When an adlayer of vtms on Al/Cu-terminated θ-CuAl2(101) (1.41 nm² cell, vtms: vinyltrimethylsilane, SiC5H12) is calculated with rev-vdW-DF2 (remark: a forced packing, past saturation), the eΦ at an adsorbate coverage of 3.6 per nm² is 3.99 eV and the average Bader charge per adsorbate at a coverage of 3.6 nm⁻² is -1.09 e. We ran RPBE//r2SCAN+rVV10 on formerly bare ZrN(100) after exchanging 7.2 N per nm² for O at 2 O per N (0.84 nm^2 surface supercell) (remark: a rebuilt layer, which a real surface needn't reach) and found that its electronic work function is 3.26 eV and its Δφ vs. the unmodified surface is 1.13 eV.